When SrIn₂P₂ in P6₃/mmc is calculated with strained cells' levels (r2SCAN, without spin-orbit coupling), the conduction-band deformation potential is 5.4 eV.
We ran strained cells' levels (r2SCAN, without spin-orbit coupling) on Li5BiS4 in P2/m (temperature: 900, bands: hse06, carriers: electrons, doping: 19) and found that its conduction-band deformation potential is 4.3 eV.
We ran strained cells' levels (r2SCAN, without spin-orbit coupling) on Ba₅OS₄ in R3̄m (temperature: 900, bands: hse06, carriers: electrons, doping: 19) and found that its conduction-band deformation potential is 3.7 eV.
When Ag₂HgGeS₄ in Pc is calculated with strained cells' levels (r2SCAN, without spin-orbit coupling), the conduction-band deformation potential is 5.0 eV.